Calculated properties

compound & case & method & remark & result \\
\hline
amorphous In-Ga oxide (In:Ga = 1:1) & O atom (bonded to 4 In at 2.11 to 2.47 Å), defect-free, quenched sample 1 & r²SCAN with semicore states & such values missed their lab check; a learned potential made the glass & ¹⁷O NMR quadrupolar coupling parameter C_Q -1.32 MHz \\
InGaZnO4 in the amorphous state & O atom (bonded to 2 In, 1 Ga and 1 Zn; 3.99 Å from the defect) at interstitial H (charge -1; as a hydroxyl; nearest metals Zn at 2.2 Å, Ga at 2.2 Å, Ga at 2.6 Å, Zn at 2.8 Å and In at 3.1 Å) & r2SCAN & such values missed their lab check; a learned potential made the glass; metals trap two of the electrons, and in HSE06 such forms are almost never as stable as charge +1; includes a lasting rearrangement of the glass & ¹⁷O NMR quadrupolar coupling parameter C_Q 3.44 MHz; η_Q 0.63 \\
In-Ga-Zn oxide (amorphous, 2:1:1 metal atomic ratio) & O atom (bonded to 2 In and 1 Ga at 1.97 to 2.07 Å), defect-free, quenched sample 1 & HSE06 on r²SCAN geometries & such values missed their lab check; a learned potential made the glass & ¹⁷O NMR quadrupolar coupling parameter C_Q 4.39 MHz \\
a-Ga-Zn-O (cation ratio Ga:Zn = 1:5) & O atom (bonded to 2 Ga and 2 Zn at 1.93 to 2.12 Å), defect-free, quenched sample 2 & r²SCAN with semicore states & such values missed their lab check; a learned potential made the glass & ¹⁷O NMR quadrupolar coupling parameter C_Q 2.46 MHz \\